Calculated properties

| formula | system | method | remark | result |
|---|---|---|---|---|
| V_O with 2 added H near the a-Al$_{2}$O$_{3}$/a-InGaZn$_{4}$O$_{7}$ interface | 1.0 Å into the amorphous InGaZn4O7 from interface 1 | HSE06 hybrid DFT | one site in one model; this method missed its lab check | A$_{iso}$(69Ga) of the atom with the highest spin population, q = +1 963.2 MHz |
| a Ga dangling bond (backed by three N) near the interface of Si3N4 on the polar faces of GaN | 0.6 Å into the GaN from interface 1, the Ga face, (0001), of GaN against Si3N4 | HSE06 hybrid DFT | one site in one model; this method missed its lab check | A$_{iso}$(69Ga) of the atom with the highest spin population, q = 0 2450.0 MHz |
| Ga dangling bond with two As and one O back-bond near the Al$_{2}$O$_{3}$/Ga-terminated GaAs(001) interface | 0.7 Å into the GaAs from interface 1, the upper cation-terminated (001) face of GaAs against Al2O3 | HSE06 hybrid DFT | one site in one model; this method missed its lab check | A$_{iso}$(69Ga) of the atom with the highest spin population, q = 0 2565.1 MHz |
| N vacancy near the pseudomorphic Al$_{0.25}$Ga$_{0.75}$N/GaN(0001) interface | 6.0 Å into the Al0.25Ga0.75N from interface 1, the Ga face, (0001), of GaN against Al0.25Ga0.75N, at a site bonded to 1 Al + 3 Ga | HSE06 hybrid DFT | one site in one model; this method missed its lab check | A$_{iso}$(69Ga) of the atom with the highest spin population, q = 0 1476.8 MHz |
| an O vacancy near the interface of amorphous HfO2 on amorphous InGaZn4O7 | 4.0 Å into the amorphous InGaZn4O7 from interface 2, at a site bonded to 1 Ga + 2 Zn | HSE06 hybrid DFT | one site in one model; this method missed its lab check | A$_{iso}$(69Ga) of the atom with the highest spin population, q = +1 3370.4 MHz |
| near-interface oxygen vacancy in a-Al$_{2}$O$_{3}$/a-InGa$_{3}$Zn$_{2}$O$_{8}$ | 0.3 Å into the amorphous InGa3Zn2O8 from interface 1, at a site bonded to 1 Al + 1 Ga + 1 Zn | HSE06 hybrid DFT | one site in one model; this method missed its lab check | A$_{iso}$(69Ga) of the atom with the highest spin population, q = +1 1178.4 MHz |
| vacant N site near the interface of Si$_{3}$N$_{4}$ on both polar faces of Al$_{0.25}$Ga$_{0.75}$N | 0.8 Å into the Al0.25Ga0.75N from interface 2, the N face, (000-1), of Al0.25Ga0.75N against Si3N4, at a site bonded to 3 Ga + 1 Si | HSE06 hybrid DFT | one site in one model; this method missed its lab check | A$_{iso}$(69Ga) of the atom with the highest spin population, q = 0 879.0 MHz |
| near-interface oxygen vacancy in a-SiO$_{2}$/a-InGaZnO$_{4}$ | 1.3 Å into the amorphous InGaZnO4 from interface 1, at a site bonded to 1 Ga + 2 In | HSE06 hybrid DFT | one site in one model; this method missed its lab check | A$_{iso}$(69Ga) of the atom with the highest spin population, q = +1 1110.3 MHz |
| N vacancy with added 2 H near the interface of SiO2 on GaN(1-100) | 0.5 Å into the GaN from interface 1 | HSE06 hybrid DFT | one site in one model; the defect moves or rebonds away from this site; this method missed its lab check | A$_{iso}$(69Ga) of the atom with the highest spin population, q = 0 3964.0 MHz |
| V_O with 2 added H near the a-Al$_{2}$O$_{3}$/a-In$_{3}$GaZn$_{2}$O$_{8}$ interface | 0.4 Å into the amorphous In3GaZn2O8 from interface 1 | HSE06 hybrid DFT | one site in one model; the passivant doesn't stay bonded at the defect; this method missed its lab check | A$_{iso}$(69Ga) of the atom with the highest spin population, q = +3 3850.3 MHz |
| an As dangling bond (backed by two Ga and one In) with added H near the interface of Al2O3 on In0.5Ga0.5As(110) | 1.0 Å into the In0.5Ga0.5As from interface 2, the lower (110) face of In0.5Ga0.5As against Al2O3 | HSE06 hybrid DFT | one site in one model; this method missed its lab check | A$_{iso}$(69Ga) of the atom with the highest spin population, q = -1 2792.0 MHz |
| near-interface oxygen vacancy in a-HfO$_{2}$/a-InGaZnO$_{4}$ | 6.5 Å into the amorphous InGaZnO4 from interface 2, at a site bonded to 1 Ga + 1 In + 1 Zn | HSE06 hybrid DFT | one site in one model; this method missed its lab check | A$_{iso}$(69Ga) of the atom with the highest spin population, q = +1 2603.9 MHz |
| V_O with 2 added H near the a-Al$_{2}$O$_{3}$/a-InGaZnO$_{4}$ interface | 1.2 Å into the amorphous Al2O3 from interface 1 | HSE06 hybrid DFT | one site in one model; the passivant doesn't stay bonded at the defect; its depth differs with its charge; this method missed its lab check | A$_{iso}$(69Ga) of the atom with the highest spin population, q = +3 3112.2 MHz |